Calculated properties

Task: estimate the ωB97M-V//ωB97X-D3(BJ) result for gaseous ScCl3(PMe3) (name: trichloro(trimethylphosphine)scandium).
Answer: change in the cation's energy on relaxing from the neutral's geometry -1.19 eV and change in the anion's energy on relaxing from the neutral's geometry -0.67 eV

Task: estimate the rev-vdW-DF2 result for Ir(hfac)(CO) adsorbed on Ir(100) (hfac: hexafluoroacetylacetonate) (remark: a bond is so stretched that an adsorbate may be little more than its pieces).
Answer: net Bader charge on the adsorbate -0.94 e, work function change on adsorption (one adsorbate per 1.86 nm²) 0.14 eV and highest harmonic wavenumber of the adsorbate 3085 cm-1

Q: What does rev-vdW-DF2//r²SCAN+rVV10 give for the etch step Cl(g) → Cl (on the site's own Si), with the surface's Ge-Si parted (the first reaction of Cl• near the Si-Si back bond of (*Ge)(*Si)SiCl2; once the site has reacted with 1 Cl2) on (100)-(2×1) Si0.5Ge0.5 with one Cl on each dimer atom (1.22 nm² cell) (remark: r2SCAN+rVV10 missed its lab check on barriers; another bond may react more easily; includes the strain of a crowded layer; one random arrangement of the alloy; semilocal DFT tends to lower or remove radicals' barriers; the etchant has already bound at the start; the saddle covers only part of the step; the saddle may be that of another motion)?
A: The reverse barrier is 1.09 eV.

Task: estimate the DD-PBE0 on HSE06 geometries result for a Mg atom occupying an In lattice site next to a Mo atom occupying an In lattice site in bixbyite In2O3 (charge +1, spin 1/2, on the In site with 6 O at a mean 2.18 Å and the In site with 6 O at a mean 2.19 Å, about C1 symmetry, nucleus: In with 6 O at 2.12 to 2.29 Å, 3.34 Å from the atom with the most spin).
Answer: net spin on the atom (in its Voronoi cell) 0.012 electrons

Q: What does LAK on r²SCAN geometries give for yttrium-doped P6₃mc ZnO with 1.39% substitution on the zinc sublattice (5.9×10²⁰ dopant atoms/cm³) (periodic array of neutral dopants, at the undoped r2SCAN lattice, no spin-orbit coupling) (remark: the same calculation in HSE06 missed its lab check)?
A: The calculated change in the band gap on doping (between the host-like band edges) is 0.030 eV.

Task: estimate the HSE06 on r²SCAN geometries result for Ge_i at the Lomer dislocation in Si (No. 227) (Burgers vector 1/2⟨110⟩, line along ⟨110⟩, glide plane (001), core structure: 5/7 ring, one defect per 15.4 Å of line) (remark: the same calculation in r2SCAN missed its lab check; the crystal between the cell's cores is strongly sheared).
Answer: binding energy to the dislocation (positive if they attract, Fermi level 0.23 eV above the valence band) 1.69 eV and binding energy to the dislocation (positive if they attract, Fermi level 0.93 eV above the valence band) 2.68 eV

Q: What does HSE give for a C atom occupying an O lattice site next to a La atom occupying a Hf lattice site in m-HfO2 (charge 0, spin 1/2, on the O site with 4 Hf at a mean 2.20 Å, about C1 symmetry)?
A: The net spin on all the C atoms is 0.59 electrons, the net spin on all the Hf atoms is 0.08 electrons, the net spin on all the La atoms is 0.03 electrons and the net spin on all the O atoms is 0.30 electrons.

Q: What does LAK on r²SCAN geometries give for a Ga atom (bonded to 6 O; 3.35 Å from the defect) at interstitial H (charge -1; as H on metal; nearest metals Ga at 1.5 Å, Zn at 2.2 Å, Ga at 2.7 Å, Ga at 3.0 Å and Ga at 3.3 Å) in amorphous Ga-Zn-O with Ga:Zn = 5:1 (remark: such values missed their lab check; a learned potential made the glass; usually not the lowest form at this charge; includes a lasting rearrangement of the glass)?
A: The quadrupole coupling C_Q of ⁷¹Ga is 23.9 MHz.

Q: What does rev-vdW-DF2 give for Si2H6 on silicon-terminated tetragonal MoSi2(112) with a pre-existing PF3 coverage of 4.0 per nm² (1.24 nm² cell) (remark: this method missed its lab check on clean surfaces; the surface itself rearranges; the layer rearranges into a lower form than its reference; an adsorbed state may be short-lived; the layer has a lower arrangement that the search missed; the search may have missed a lower arrangement of the layer)?
A: The adsorption energy (negative if bound) is -0.51 eV and the change in adsorption energy from the clean surface (positive if weaker) is -0.12 eV.

Task: estimate the HSE result for a Li atom occupying a Zn lattice site next to a Mg atom occupying a Zn lattice site in wurtzite OZn (No. 186) (charge 0, spin 1/2, about Cs symmetry, nucleus: O with 3 Zn at 2.01 to 2.02 Å, with the most spin).
Answer: principal ¹⁷O hyperfine value (smallest in size) 64.8 MHz, principal ¹⁷O hyperfine value (middle in size) 64.9 MHz, principal ¹⁷O hyperfine value (largest in size) -270 MHz and core-polarization part of the isotropic ¹⁷O hyperfine coupling 96.5 MHz

Task: estimate the r²SCAN result for an O atom (bonded to 1 In, 1 Ga and 1 Zn; to 1 In, 2 Ga and 1 Zn without the defect; 3.93 Å from the defect) at interstitial H (charge +1; as a hydroxyl; nearest metals Ga at 2.4 Å, Zn at 2.6 Å, Ga at 2.7 Å, Ga at 2.9 Å and Zn at 3.0 Å) in amorphous In-Ga-Zn-O (In:Ga:Zn = 1:3:2) (remark: not checked against measurements; a learned potential made the glass; without the cell's charged background, about 0.2 eV higher per unit of positive charge; with the core hole its sign may differ).
Answer: initial-state O 1s binding-energy shift (relative to its element's mean in the defect-free film) -0.66 eV and initial-state O 1s binding-energy shift (relative to the same atom without the defect) -0.21 eV

Q: What does r²SCAN give for interstitial Au in AlNTi2 (No. 194)?
A: The Bader charge of Au is -3.15 e, the magnetic moment of Au is 0 μB, the relaxation volume is 17.0 Å³, the shortest Au-Al distance is 2.30 Å and the shortest Au-Ti distance is 2.82 Å.

Task: estimate the r²SCAN on HSE06 geometries result for B on Si's site next to Hf on Si's site in alpha-quartz SiO2 (P3221) (charge 0, spin 1/2, about C1 symmetry, nucleus: Si with 4 O at 1.60 to 1.62 Å, 3.35 Å from the atom with the most spin).
Answer: net spin on the atom (in its Voronoi cell) 0.000 electrons

Q: What does optB86b-vdW on r²SCAN geometries give for a substitutional Ag atom in Nb (No. 229) (remark: not checked against measurements)?
A: The solution energy (against bulk Ag) is 0.45 eV.

Q: What does HSE give for Al on C's site next to Al on C's site in C (Fd-3m) (charge +1, spin 1/2, about Cs symmetry, nucleus: C with 4 C at 1.50 to 1.56 Å, 1.5 Å from the atom with the most spin)?
A: The principal ¹³C hyperfine value (smallest in size) is -8.96 MHz, the principal ¹³C hyperfine value (middle in size) is -13.6 MHz, the principal ¹³C hyperfine value (largest in size) is -14.8 MHz and the core-polarization part of the isotropic ¹³C hyperfine coupling is -0.13 MHz.

Q: What does HSE give for a Co atom occupying a Zr lattice site in m-O2Zr (charge -1, spin 2, about C1 symmetry, nucleus: Zr with 7 O at 2.05 to 2.29 Å, 3.82 Å from the atom with the most spin) (remark: not checked against measurements)?
A: The quadrupole coupling eQVzz/h of ⁹¹Zr is -26.4 MHz and the field-gradient asymmetry η is 0.49.